Computed values

4H-SiC, Mg-C pair (Mg_Si–C_Si), 4H polytype, charge +1, spin 3/2, on the hexagonal site of Si and the quasi-cubic site of Si, about Cs symmetry, nucleus: Mg with 4 C at 2.13 to 2.24 Å, part of the defect, 3.02 Å from the atom with the most spin | r2SCAN on HSE06 geometries | Voronoi atomic spin population ρ: 0.091 electrons
Cl-covered monoclinic HfO2(-111), 9.2 Cl atoms/nm², reaction Hf(SCH3)4* → Hf vacancy + Hf(SCH3)4(g) at a top Hf atom (originally bonded to 4 O and 3 Cl), 1.31 nm² cell | HSE06-D3(BJ)//r2SCAN+rVV10 (remark: not checked against measurements; includes the strain of a crowded layer; may include a rearrangement of the surface) | desorption energy (E_des) of the etch product: 3.64 eV
Si vacancy defect near the (001) Si/Si2N2O interface, 5.0 Å into the Si from interface 2, at a site bonded to 4 Si, Fermi level at the VBM of Si, against Si | HISS (remark: one site in one model; a nearby site is lower; a lower state of another sort isn't counted; the carrier is trapped on other atoms nearby; not checked against measurements) | E^f (q = -2): 6.68 eV
bare Ni(111) substrate, ordered monolayer of the carboxylic acid C13H26O2 (R-COOH → RCOO* + ½ H2, R = dodecyl) | BEEF-vdW on rev-vdW-DF2 geometries (remark: this kind of calculation missed its lab check) | energetically most favorable coverage on a per-molecule basis (out of 3.85, 4.81 and 5.5): 3.85 molecules/nm²
hydroxylated α-cristobalite SiO2(101) (single silanols, 4.9 OH/nm²), C atom (in C2H6ClO3Si; bonded to 3 H and O) of the adsorbed product of the step O-SiMe2Cl* + O3 → O-SiMeCl(OOOMe)* (earlier: SiMe2Cl2 binds at O-H and loses Cl as HCl), coverage 0.61 per nm² | HSE06 ΔSCF on r2SCAN+rVV10 geometries (remark: its lab check passed, but had no case like this; the product may have lower forms) | E_B(C 1s) (adsorbate-free surface E_vac = 0, calibrated to one experimental line): 292.35 eV
a free-standing (001) film of 6 cation layers cut from monoclinic (P21/c) ZrO2, 2×1 cell, bare, doped with 1 Al for Zr and 1 F for O per 54 Å² cell, dopants in the middle layers | one-shot HSE06 on r2SCAN+rVV10 orbitals and geometries (remark: not checked against measurements; the k-mesh can miss a band edge) | ionization energy of the surface with the higher vacuum level: 8.93 eV | surface ionization potential on the side where the vacuum level lies lower: 8.81 eV | electron affinity χ on the side with the higher vacuum level: 3.48 eV | electron affinity E_ea of the termination with the lower vacuum energy: 3.36 eV | calculated VBM–CBM gap (counting any surface states): 5.45 eV
cubic In2O3 (Ia-3) doped with 1.9×10²¹ cm⁻³ P (6.25% of the In sites), periodic array of neutral dopants, site beside 6 O, at the undoped r2SCAN lattice, site symmetry 2, no spin-orbit coupling | LAK on r2SCAN geometries (remark: the same calculation in HSE06 missed its lab check; the host is distorted throughout the cell) | calculated band gap change of the undoped host at the same electron concentration in a jellium background: -0.038 eV | shift of the absorption edge to higher energy in the dopant-free host with the same number of extra electrons in jellium: 2.274 eV | optical effective mass of the undoped host with the same number of electrons added in a jellium background: 0.721 mₑ | unscreened plasma frequency of the undoped host with the same number of electrons in a jellium background: 2.70 eV
MgSiO3 glass, one Ne atom, at one cell's lowest site, centred 2.33 Å from the nearest atom of the undisturbed glass, closest contact Ne to O 2.54 Å | rev-vdW-DF2 on r2SCAN+rVV10 geometries (remark: not checked against measurements; a learned potential made the glass) | gas insertion energy E_ins (w.r.t. the free gas, negative for binding): 0.25 eV
free-standing ZrO2 slab (parent phase: monoclinic P21/c, orientation: (111), cation layers: 6), bare, doped with 2 Y for Zr and 1 O vacancy per 49 Å² cell, dopants in the second cation layer | r2SCAN+rVV10 (remark: not checked against measurements) | average effective coordination number of Y: 6.6 | average length of the bonds formed by yttrium: 2.298 Å | average q_Bader(Y): 2.25 e | shortest interatomic distance d(Y–Y): 3.54 Å | distance from the O vacancy to the nearest Y atom: 3.55 Å | avg. bond-vector change (far from dopants): 0.05 Å
hydrogen interstitial (H_i) in a-In-Ga-Zn-O with In:Ga:Zn = 1:1:4, 156-atom sample no. 4 | HSE06 (relaxed in HSE06) + transition-state theory with r2SCAN prefactors (remark: a learned potential made the glass; the activation energy is too high, to judge by measurements) | activation energy of the defect's diffusivity at charge +1, 100 to 400 °C: 0.89 eV | base-10 logarithm of the diffusivity prefactor D_0 in cm²/s in the +1 charge state, 100–400 °C: -2.1
hexagonal BN, vacancy-Be pair (Vac_N–Be_B), at the measured lattice, charge +1, spin 1/2, about Cs symmetry, nucleus: B with 2 N at 1.38 Å, with the most spin, mean of 2 alike | r2SCAN on HSE06 geometries (remark: this charge is never the stable one; in a test radical the isotropic part was over 25% off the all-electron value) | isotropic ¹¹B hyperfine coupling constant: 111 MHz | axial part b of the boron-11 hyperfine tensor (where A∥ = a + 2b): 18.6 MHz
RuCl2(CO)3 on the (0001) surface of ruthenium precovered with 7.9 NH species per nm², 1.02 nm² cell | rev-vdW-DF2 (remark: this method missed its lab check on clean surfaces; the layer rearranges into a higher form than its reference, and a lower one may exist) | chemisorption or physisorption energy (negative if bound): -3.43 eV
amorphous indium gallium zinc oxide with an atomic ratio of In:Ga:Zn = 2:3:1, H atom (of a hydroxyl; nearest O at 0.971 and 2.51 Å; its O has Ga at 1.93 Å (which has 4 O), Ga at 2.17 Å (5 O)) at interstitial H (charge +1; as a hydroxyl; nearest metals Ga at 2.4 Å, Ga at 2.7 Å, Ga at 2.7 Å, Ga at 3.4 Å and In at 3.5 Å) | LAK on r2SCAN geometries (remark: such values missed their lab check, which had only other elements; a learned potential made the glass) | C_Q(²H): 0.285 MHz | η (EFG): 0.04
gaseous Mg(vinyl)2, name: divinylmagnesium | G0W0@ωB97X-D3(BJ)//ωB97X-D3(BJ) (remark: not checked against measurements) | binding energy of occupied level 2 counted down from the HOMO, degenerate levels counted once: 9.8 eV | binding energy of occupied level 3 counted down from the HOMO, degenerate levels counted once: 10.4 eV | binding energy of occupied level 4 counted down from the HOMO, degenerate levels counted once: 13.4 eV | binding energy of occupied level 5 counted down from the HOMO, degenerate levels counted once: 15.1 eV | binding energy of occupied level 6 counted down from the HOMO, degenerate levels counted once: 18.2 eV | binding energy of occupied level 7 counted down from the HOMO, degenerate levels counted once: 18.3 eV
gas-phase reaction SiH(CH3)3 + CH3CH2OH → SiH(CH3)2(OCH2CH3) + CH4 | transition-state theory with Eckart tunneling on ωB97M-V//ωB97X-D3(BJ) (remark: this method missed its lab check on rates) | base-10 logarithm of the limiting high-pressure rate constant k_∞ in cm³ molecule⁻¹ s⁻¹ at 100 °C: -38.4 | base-10 logarithm of the limiting high-pressure rate constant k_∞ in cm³ molecule⁻¹ s⁻¹ at 200 °C: -33.4 | base-10 logarithm of the limiting high-pressure rate constant k_∞ in cm³ molecule⁻¹ s⁻¹ at 300 °C: -30.1 | base-10 logarithm of the limiting high-pressure rate constant k_∞ in cm³ molecule⁻¹ s⁻¹ at 400 °C: -27.8
Mg₁ on bare wurtzite ZnO(10-10), unreacted with the surface | HSE06+D3(BJ)//r2SCAN+rVV10 (remark: the same calculation in r2SCAN+rVV10 missed its lab check; rests on an intact structure that is metastable against reacting with the surface) | adatom binding energy E_b, free-atom reference (positive = bound): 1.77 eV
uncharged aqueous species [WO2(C2H3O2)(OH)(H2O)2], distorted octahedral, singlet, ligand bound by 1 carboxyl O; ligand, in any protonation state: acetate | ωB97M-V/SMD//B3LYP-D4 with no outer waters | Wiberg bond index (WBI) for W–O(carboxyl): 0.53 | W–O(oxo) Wiberg bond order: 1.69 | Wiberg bond index (WBI) between W and the hydroxo ligand: 0.82 | WBI_min(W–OH2): 0.21 | largest W–O(water) Wiberg bond index: 0.25
N3≡Ga• dangling bond near the Si3N4/GaN polar-face interfaces, 0.6 Å into the GaN from interface 1, the Ga face, (0001), of GaN against Si3N4, total charge 0, reaction: Ga• + HF → Ga-F + H | HISS (remark: one path at one site in one model; the released atom ends up bonded, not free; an end point may not be fully relaxed; more than one step, with one saddle converged; not checked against measurements) | apparent reaction barrier measured from the isolated neutral dangling bond and gaseous HF: 0.83 eV
reaction 26 HfSi(s) + Hf(N(CH3)2)3Cp(g) → 13 HfSi2(s) + 11 HfC(s) + 3 HfN(s) + 23/2 H2(g) | r2SCAN+rVV10//rev-vdW-DF2 (remark: this method missed its lab check, putting depositions too far uphill) | electronic energy of reaction: -8.19 eV | reaction Gibbs energy at 200 °C with all gaseous species at partial pressures of 1 bar: -16.69 eV | reaction Gibbs energy at 300 °C with all gaseous species at partial pressures of 1 bar: -17.85 eV | reaction Gibbs energy at 400 °C with all gaseous species at partial pressures of 1 bar: -19.06 eV
amorphous ternary oxide containing gallium and zinc in a mole ratio of 5 to 1, O atom (bonded to 3 Ga; to 4 Ga without the defect; 3.02 Å from the defect) at an O vacancy (charge 0; the missing O was bonded to 3 Ga and 1 Zn; nearest metals Ga at 1.4 Å, Ga at 1.8 Å, Zn at 2.6 Å, Ga at 2.8 Å and Ga at 3.5 Å) | r2SCAN meta-GGA (remark: not checked against measurements; a learned potential made the glass; includes a lasting rearrangement of the glass; with the core hole its sign may differ) | initial-state chemical shift of the O 1s binding energy from its mean in the defect-free film: -0.01 eV | initial-state contribution to the O 1s binding energy shift, referenced to the same atom with no defect present: 0.21 eV
reaction SiH3CH3* → CH3* + SiH3* on Ni-terminated δ-Ni2Si(100) (axes b < a < c) precovered with 2.9 CH2CHCH2 per nm², 1.05 nm² cell | harmonic transition-state theory on optB88-vdW//rev-vdW-DF2 (remark: the same calculation in rev-vdW-DF2 missed its lab check on clean surfaces' barriers; the barrier may be too high, as the path starts above the reactants' lowest state; the layer rearranges into a higher form than its reference, and a lower one may exist; an earlier saddle may be higher) | log10 γ (reaction probability per gas-phase collision with the surface, no blocking by the layer, 300 °C): -5.1
zinc-blende SiGe (space group No. 216), Re replacing Si, an ordered alloy, charge 0, spin 1/2, about D2d symmetry, nucleus: Si with 4 Ge at 2.40 Å, 7.86 Å from the atom with the most spin, mean of 8 alike | DD-PBE0 on HSE06 geometries | Voronoi atomic spin population ρ: 0.002 electrons
dissociation of adsorbed CH3CCHCCH2 to adsorbed CH3CCHCCH and H on Sc/Si-terminated ScSi(010) (unit cell with c < a < b) | harmonic transition-state theory on RPBE//rev-vdW-DF2 | decadic logarithm of the forward rate coefficient in s⁻¹ at 200 °C: 6.3 | decadic logarithm of the forward rate coefficient in s⁻¹ at 300 °C: 7.6 | decadic logarithm of the forward rate coefficient in s⁻¹ at 400 °C: 8.5 | log10 of the reverse rate constant in s⁻¹ at 300 °C, per site at unit coverages: 5.9
HfN (space group No. 225), vacancy-mediated migration of Sn, on Hf's site, paired with a vacancy of Hf | optB86b-vdW on r2SCAN geometries (remark: the same calculation in r2SCAN missed its lab check) | diffusion activation energy at constant vacancy concentration: 3.79 eV